First-principles data

## clean monoclinic HfO2(-111) slab, C atom (bonded to 3 H and C; one of 3 alike) of intact adsorbed dicobalt hexacarbonyl tert-butylacetylene, coverage 0.76 per nm²
r²SCAN on r²SCAN+rVV10 geometries results
remark: at best metastable, as a reacted form is lower
Bader charge of C (ground state): -0.02 e
Bader charge of C (with the core hole, counting its charge): -1.08 e
adsorbate's gain of Bader electrons with the core hole (which overstates the charge transfer): 0.12
range of the initial-state C 1s shifts over the like atoms (highest less lowest): 0.21 eV